- clean Au(111), ordered monolayer of the phosphonic acid C6H7O3P (R-PO(OH)2 → RPO3* + H2, R = phenyl), areal density 3.43 nm⁻², 1-molecule supercell: rev-vdW-DF2 (remark: this kind of calculation missed its lab check; without the herringbone reconstruction) monolayer thickness (from the uncoated surface's top atom to the molecules', not counting H) 7.1 Å